Co₄Fe₃Ni in P6̄m2; WC (remark: doubtful: it includes the strain energy of another functional's geometry); formation energy: 0.06 eV/atom
ZrAgAl in I4mm; PBEsol; formation energy: -0.31 eV/atom
Ti₂Ni₃Si₄ in P3̄m1; HSE06 (remark: doubtful: it includes the strain energy of another functional's geometry); formation energy: -0.40 eV/atom
ZrInSeS in R3m; LDA (remark: doubtful: it includes the strain energy of another functional's geometry); formation energy: -1.18 eV/atom
Pb₂SnSeTe₂ in P3m1; PET-MAD-S 1.6 (machine-learned potential); formation energy: -0.49 eV/atom
TiNbMnRu in F4̄3m; OFR2 (remark: doubtful: it includes the strain energy of another functional's geometry); formation energy: -0.41 eV/atom
Ti4CoIr3As4 in P-43m; SevenNet-l3i5+D3(BJ) (machine-learned potential); formation energy: -0.81 eV/atom
La₂YGa₃N₆ in C2; PBEsol; formation energy: -1.03 eV/atom
In₃Al₂As₃Sb₂ in Imm2; r2SCAN; formation energy: -0.35 eV/atom
ScAuCuGa in F4̄3m; PBEsol; formation energy: -0.52 eV/atom
Sn₄PtS₈Se₂ in Cm; optB88-vdW; formation energy: -0.45 eV/atom
Ag₄AlGa₃S₈ in C2; PBEsol (remark: doubtful: it relaxed to a cell whose proportions differ from the given one's by over 8%); formation energy: -0.58 eV/atom
BaIn₃Bi₂ in C2/m; rev-vdW-DF2; formation energy: -0.32 eV/atom
Mn₂Fe₂Ni₃ in I4mm; MACE-MPA-0 (machine-learned potential); formation energy: -0.01 eV/atom
Cd₆Se₄TeS in C222; LDA (remark: doubtful: it includes the strain energy of another functional's geometry); formation energy: -0.51 eV/atom
Rb₂WClI₃Br₂ in Cm; optB88-vdW (remark: doubtful: it includes the strain energy of another functional's geometry); formation energy: -1.23 eV/atom